Within PET-MAD-S 1.6 (machine-learned potential), As3B3Ga2Sb2 (Imm2) is found to have a G_Hill of 64.98 GPa, a Young's modulus (Voigt–Reuss–Hill average) of 157.6 GPa, a ν (Hill average) of 0.212, a H_V (empirical estimate) of 9.812 GPa, a polycrystalline longitudinal sound velocity of 5.616 km/s and a transverse sound velocity v_t of the polycrystalline aggregate of 3.394 km/s.
MnSb2 (Pnnm) was studied in PET-OMat-S (machine-learned potential), where its G_Hill equals 46.66 GPa, its Young's modulus (Voigt–Reuss–Hill average) equals 121.9 GPa, its ν (Hill average) equals 0.306, its polycrystalline longitudinal sound velocity equals 4.597 km/s, its transverse sound velocity v_t of the polycrystalline aggregate equals 2.429 km/s and its Debye temperature from elastic wave velocities equals 293.5 K.
Within PET-MAD-S 1.6 (machine-learned potential), AgP2Pt5Y2 (I4mm) is found to have a G_Hill of 55.29 GPa, a Young's modulus (Voigt–Reuss–Hill average) of 147.0 GPa, a frequency of the highest optical mode at Γ in the computed cell of 424.5 cm^-1, a mixing energy relative to YPt3P and YAg3P in the P4mm structure of 70.49 meV atom⁻¹, a ν (Hill average) of 0.329 and a polycrystalline longitudinal sound velocity of 4.178 km/s.
Within DFT-PBEsol, F6SrTi (R-3) is found to have a G_Hill of 19.80 GPa, a Young's modulus (Voigt–Reuss–Hill average) of 52.55 GPa, a C11 of 78.17 GPa, a C12 of 27.13 GPa and a C13 of 46.24 GPa.